compound & symmetry & case & functional & result \\
\hline
CuCo3 & R-3m & - & PW91 & DOS within ~0.2 eV of EF 1.015 states/eV per atom; mean Fermi speed 3.010 10⁵ m/s; electron spin polarization in an energy window around EF -67.87 %; highest spin moment of any atom 1.710 Bohr magnetons \\
Ca2CuO2Br2 & - & sheet, +2.4% biaxial strain in its plane & DFT-LDA & DOS within ~0.2 eV of EF 0.156 states/eV per atom; ΔE vs. the undeformed cell 14.04 meV atom⁻¹; avg. in-plane σ2D (tension > 0) 4.214 N/m \\
Hf3ZrCN3 & Pm & uniaxial strain ε = +0.8% along [100] & rev-vdW-DF2 & DOS within ~0.2 eV of EF 0.265 states/eV per atom \\
NbSSe & R3m & - & vdW-DF-C09 & DOS within ~0.2 eV of EF 0.919 states/eV per atom; mean Fermi speed 2.236 10⁵ m/s \\
thorium diantimonide & P4/nmm & - & r2SCAN+SOC & DOS within ~0.2 eV of EF 0.360 states/eV per atom \\
Na2Au & I4/mcm & - & DFT-LDA & DOS within ~0.2 eV of EF 0.288 states/eV per atom \\
B1 zirconium nitride & - & - & PBE+SOC & DOS within ~0.2 eV of EF 0.326 states/eV per atom; mean Fermi speed 10.32 10⁵ m/s \\
PtWSe4 & P2/m & at 1 GPa & optB88-vdW & DOS within ~0.2 eV of EF 0.561 states/eV per atom \\
HfTaTiO6 & Imm2 & - & SCAN & DOS within ~0.2 eV of EF 0.520 states/eV per atom; electron spin polarization in an energy window around EF 99.18 %; highest spin moment of any atom 0.851 Bohr magnetons \\
1T-hafnium ditelluride & P-3m1 & - & DFT-LDA & DOS within ~0.2 eV of EF 0.317 states/eV per atom; mean Fermi speed 5.568 10⁵ m/s \\
Ta4BC & I422 & +6.75% shear strain between [001] and [100] & DFT (PBE) & DOS within ~0.2 eV of EF 0.511 states/eV per atom; ΔE vs. the undeformed cell 28.33 meV atom⁻¹; shear component of the stress tensor 10.10 GPa \\
Ge3Si2C & P3m1 & (11-20)-plane biaxial strain: +2% & RPBE & DOS within ~0.2 eV of EF 0.076 states/eV per atom \\
MoCo2B4 & Immm & (010)-plane biaxial strain: -1.5% & DFT (PBEsol) & DOS within ~0.2 eV of EF 0.258 states/eV per atom; ΔE vs. the undeformed cell 7.999 meV atom⁻¹; mean biaxial stress (tension positive) -10.45 GPa \\
SrHfSe6 & - & free-standing 2D crystal & DFT (PBEsol) & DOS within ~0.2 eV of EF 0.324 states/eV per atom \\
NiCuAl3 & I4mm & - & DFT-LDA & DOS within ~0.2 eV of EF 0.406 states/eV per atom \\
Ti4AlSi3 & I4/mmm & - & SCAN & DOS within ~0.2 eV of EF 0.501 states/eV per atom \\